Simulation summary

crystal; space group; theory; unscreened free-electron (Drude) plasma energy [eV]; smallest principal Drude plasma energy ħω_p [eV]; lowest bulk plasmon energy [eV]; negative of the ratio of the real to the imaginary part of the permittivity at 633 nm; solar-weighted absorptance of an optically thick sample [%]; visible light transmittance of a 10 nm film [%]
TiMnCo; Imma; DFT (r2SCAN); 3.39; 3.11; 9.38; 0.02; 40; 17